Computed values

When Fe4Al3Ge in P4/mmm, tetragonal is calculated with GGA-PBEsol, the stiffness matrix element C13 is 141.4 GPa, the stiffness matrix element C33 is 307.2 GPa, the stiffness matrix element C44 is 141.4 GPa, the maximum local spin moment is 0.664 μ_B, the ν_H is 0.258 and the longitudinal wave speed c_L in a polycrystal is 7.175 km s⁻¹.
When palmierite-type Ba3Nb2O8 in R-3m (-0.8% biaxial strain in the (0001) plane) is calculated with r²SCAN (remark: without LO-TO splitting), the highest phonon wavenumber at q = 0 (without LO–TO splitting) is 857 cm⁻¹.
We ran HSE06 on As2Al2N3P in Pmm2, orthorhombic (remark: doubtful: it includes the strain energy of another functional's geometry) and found that its formation energy per atom is 0.0 eV/atom.
We ran PET-MAD-S 1.6 (machine-learned potential) on NbPt2 in I4/mmm, tetragonal and found that its frequency of the lowest Γ-point optical mode (negative values denote imaginary frequencies) is 109.4 cm⁻¹.
We ran OFR2 on NbRhZn in I4mm, tetragonal and found that its DOS within ~0.2 eV of E_F is 0.675 states/eV per atom and its Fermi velocity averaged over the Fermi surface is 2.852 10⁵ m/s.
We ran HISS on MnAl3 in Pm-3m, cubic (P = 12 GPa) and found that its DOS within ~0.2 eV of E_F is 0.284 states/eV per atom, its spin polarization near the Fermi level is 5.71 % and its maximum local spin moment is 4.055 μ_B.
When Sr2OS in R-3m, rhombohedral (with the lattice vectors of Ba2OS) is calculated with PET-OMat-S (machine-learned potential), the frequency of the lowest Γ-point optical mode (negative values denote imaginary frequencies) is -90.09 cm⁻¹.
When CaZn3Ge in I4mm, tetragonal is calculated with GGA-PBEsol, the resistivity ρ at 300 K is 12 μΩ-cm.
When CoSn2 (cobalt distannide) in I4/mcm, tetragonal (+1.5% axial strain in the [110] direction) is calculated with LDA+SOC, the DOS within ~0.2 eV of E_F is 0.511 states/eV per atom.
We ran HSE06 on Pd3Cu in Pmm2, orthorhombic and found that its frequency of the lowest Γ-point optical mode (negative values denote imaginary frequencies) is 79.32 cm⁻¹.
When CoNiGeSi3 in R3m, rhombohedral (+1.6% axial strain in the [0001] direction) is calculated with vdW-DF2, the volume is 15 A^3/atom.
When brownmillerite barium indium oxide (+2% (001) biaxial strain, out-of-plane dimension fixed) is calculated with GGA-PBEsol (remark: doubtful), the ε(0) is 18.